Computed values

formula & case & theory & remark & mean bond length in cation layer 1 (counted from the surface, mean of both faces) [Å] & mean bond length in cation layer 2 (counted from the surface, mean of both faces) [Å] & mean bond length in cation layer 3 (counted from the surface, mean of both faces) [Å] & mean bond length in cation layer 4 (counted from the surface, mean of both faces) [Å] & mean bond length in cation layer 5 (counted from the surface, mean of both faces) [Å] \\
\hline
free-standing TiO$_{2}$ in the rutile structure (P42/mnm, (001) slab, thickness = 10 cation layers) & 2×2 cell, with 4 HF taken up on each face per 84 Å² cell & r2SCAN+rVV10 & not checked against measurements & 1.854 & 1.932 & 1.938 & 1.946 & 1.948 \\